| Compound | Space group | Method | Mean separation ⟨d⟩ between germanium and its 8 closest neighbors [Å] |
|---|---|---|---|
| ordered YNi4Sn0.5Ge0.5 | Immm | DFT (r2SCAN) | 2.450 |